Simulation summary

r²SCAN+rVV10 run on amorphous InGaZnO₄ surface with OH at an areal density of 6.9 nm⁻², surface Zn atom (bonded to 3 O, and to S of the adsorbate; 3.3 Å below the adsorbate-free surface's top heavy atom) beside reacted H2S (split into SH (on Zn) and H (on O)), areal coverage of 0.86 per square nanometer (remark: one small patch, and a learned potential made the glass; the surface is metastable, as it has a lower form; other products may be lower) finished: shortest bond length Zn-O = 1.91 Å, longest bond length Zn-O = 2.18 Å, bond length Zn-S (to the adsorbate) = 2.28 Å
r²SCAN+rVV10 run on (0001) face of wurtzite-structure ZnO after hydroxylation, carrying 5.6 OH bridges per nm², surface Zn atom (bonded to 3 O, and to N of the adsorbate; 1.1 Å below the adsorbate-free surface's top heavy atom) beside the adsorbed product of the step O-H* + Zr(NMe2)4 → O-Zr(NMe2)3* + HNMe2, areal coverage of 0.92 per square nanometer (remark: the slab has an unscreened polarization field; the product may have lower forms) finished: shortest bond length Zn-O = 1.98 Å, longest bond length Zn-O = 2.03 Å, bond length Zn-N (to the adsorbate) = 2.02 Å